DFT results

Task: estimate the r2SCAN on HSE06 geometries result for Zn on Sn's site in rutile SnO2 (space group P42/mnm) (charge -1, spin 1/2, about Cs symmetry, nucleus: Sn with 6 O at 2.02 to 2.09 Å, 4.82 Å from the atom with the most spin, mean of 2 alike) (remark: the isotropic part lacks core polarization).
Answer: isotropic ¹¹⁹Sn hyperfine coupling constant A_iso 31.0 MHz and ¹¹⁹Sn dipolar hyperfine coupling T (A∥ = a_iso + 2T) -0.59 MHz